With DFT-r2SCAN, we obtain for PdPtSi2 (space group P21/m) (remark: −1.13 eV on another face) an energy of adsorption of CO (r²SCAN meta-GGA) of -0.76 eV.
Calculations on the (0001) surface plane of Pd5Mn (space group P-62m, #189) with DFT-r2SCAN yield an energy of adsorption of CO (r²SCAN meta-GGA) of -2.129 eV.
With DFT-r2SCAN, we obtain for the (001) surface of Dy4Ni3Ga (space group Pmm2) an energy of adsorption of CO (r²SCAN meta-GGA) of -2.30 eV.
With DFT-r2SCAN, we obtain for the (0001) surface plane of AgNi3CaB (space group P6/mmm, #191) an energy of adsorption of CO (r²SCAN meta-GGA) of -1.98 eV.
With DFT-r2SCAN, we obtain for the (1011) surface plane of Pd8Fe3 (space group I4/mmm, #139) (slab: large) an energy of adsorption of CO (r²SCAN meta-GGA) of -1.359 eV.
Calculations on the (221) surface plane of Pt5Co3 (space group Cmmm, #65) with DFT-r2SCAN yield an energy of adsorption of CO (r²SCAN meta-GGA) of -1.655 eV.
With DFT-r2SCAN, we obtain for Nb5C4N (space group I4/m, #87) (slab: large) (remark: −1.21 eV on another face) an energy of adsorption of CO (r²SCAN meta-GGA) of -0.883 eV.
With DFT-r2SCAN, we obtain for the (10-11) surface plane of ε-titanium monoxide an energy of adsorption of CO (r²SCAN meta-GGA) of -2.422 eV.